Simulation summary

| compound | system | theory | remark | ¹¹⁵In C_Q [MHz] |
|---|---|---|---|---|
| amorphous InGaZnO4 (cooled at 3 K/ps) | In atom (bonded to 6 O; 2.32 Å from the defect) at interstitial H (charge -1; as a hydroxyl; nearest metals In at 2.3 Å, Ga at 2.5 Å, In at 2.5 Å, Ga at 2.8 Å and Zn at 3.0 Å) | LAK on r2SCAN geometries | such values missed their lab check, which had only other elements; a learned potential made the glass; metals trap two of the electrons, and in HSE06 such forms are almost never as stable as charge +1 | -159 |